Calculated properties

When the In impurity on the (111) surface of cubic Rh (space group Fm3̄m, cubic) (In substituting for a surface-layer Rh atom at the foot of the close-packed B-type step (triangular microfacet) on unreconstructed vicinal (332), terrace width 12.3 Å, one In per 8.0 Å of step) is calculated with DFT (PBEsol), the height above the unrelaxed step edge is -1.96 Å, the offset from the unrelaxed step edge towards the lower terrace is 0.90 Å and the shortest In-Rh distance is 2.66 Å.